Calculated properties

crystal & symmetry & system & theory & remark & formation energy [eV per atom] \\
\hline
Sc5GeTe5 & C2/m & - & r2SCAN+SOC & doubtful: it includes the strain energy of another functional's geometry & -1.35 \\
Sr₆S₅Se & C2/m & - & MACE-MPA-0 (machine-learned potential) & - & -2.14 \\
In₃Cs & I4̄m2 & - & DFT-LDA & doubtful: it includes the strain energy of another functional's geometry & -0.26 \\
NiPdSi & P-62m & - & HSE & - & -0.62 \\
CoWGe & Pnma & - & MACE-MPA-0 (machine-learned potential) & - & -0.05 \\
Ti5Ir6Zn & Immm & - & GGA-PBEsol & - & -0.79 \\
CsNa2TaSe3S & Cm & - & WC & doubtful: it includes the strain energy of another functional's geometry & -1.05 \\
Sn₂ZnY & P4/nmm & - & r2SCAN+SOC & doubtful: it includes the strain energy of another functional's geometry & -0.49 \\
BiSc₂SbTe₆ & Pm & nanosheet, 1-layer & r2SCAN+rVV10 & doubtful: it includes the strain energy of another functional's geometry & -0.73 \\
In₄TeSe₂S & Pm & - & r²SCAN & doubtful: it includes the strain energy of another functional's geometry & -0.63 \\
GaIn₇Se₈ & Cm & - & N12 & doubtful: it includes the strain energy of another functional's geometry & -0.44 \\
Rh₃Ta & P6₃/mmc & - & r2SCAN-L & doubtful: it includes the strain energy of another functional's geometry & -0.55 \\
In₃Pt₂PdTi₃ & P6̄ & - & r²SCAN & - & -0.62 \\
Sn₂Ag₂La & I4/mmm & - & r²SCAN & - & -0.48 \\
TaTi₂Si₂ & P4/mbm & - & r²SCAN & - & -0.79 \\
AgCo₃Ir₂ & P3m1 & - & r²SCAN & - & 0.14 \\
Ga₁₀PdLa₂ & I4/mmm & - & HSE & doubtful: it includes the strain energy of another functional's geometry & -0.61 \\
Ga₃In₃Pt₂Zr₈ & I4/mmm & - & r2SCAN+D3(BJ)+SOC & doubtful: it includes the strain energy of another functional's geometry & -0.62 \\
La3ZnAl3Si2 & P-62m & - & DFT-LDA & doubtful: it includes the strain energy of another functional's geometry & -0.53 \\
Ag₂CaSiSe₄ & I222 & - & r2SCAN+D3(BJ) & - & -0.80 \\
Al₂La₃Mg & P3̄m1 & - & PET-OMat-S (machine-learned potential) & - & -0.29 \\
SrRhZn & P4/nmm & - & AM05 & doubtful: it includes the strain energy of another functional's geometry & -0.29 \\
AgBC₄PN₃ & R3m & - & GGA-PBEsol & - & 0.50 \\
Ir₂TaYSb₂ & Pmn2₁ & - & DFT-LDA & doubtful: it includes the strain energy of another functional's geometry & -0.68 \\